Simulation summary

crystal	case	theory	remark	result
OH adsorbed on aminated monoclinic HfO2(001), with 3.8 bridging NH2 and 3.8 bridging OH per nm²	adsorbed as the whole molecule, 0.95 per square nanometre	HSE06-D3//r2SCAN+rVV10	not checked against measurements; the surface is metastable, as it has a lower form	E_ads (negative for stable adsorption) -1.27 eV
CoCp2 adsorbed on α-cristobalite SiO2(101) with 2.4 OSiMe3 and 2.4 OH per nm²	adsorbed as the whole molecule, 0.61 per square nanometre	r2SCAN+rVV10	not checked against measurements; distant slab atoms move, so it may depend on the cell's size; one of several forms of this termination	E_ads (negative for stable adsorption) -0.45 eV
CH3NH2 on the (10-15) surface of ruthenium	-	optB88-vdW//rev-vdW-DF2	the same calculation in rev-vdW-DF2 missed its lab check	adsorption energy (negative values indicate binding) -1.56 eV; E_form (ref. CH4(g), NH3(g), H2(g)) -0.53 eV
BF3 adsorbate on the unpassivated Ta-terminated θ-TaN(0001) surface	adsorbed as the whole molecule, 1.12 per square nanometre	vdW-DF2	the same calculation in r2SCAN+rVV10 missed its lab check; the surface is metastable, as it has a lower form	E_ads (negative for stable adsorption) -0.86 eV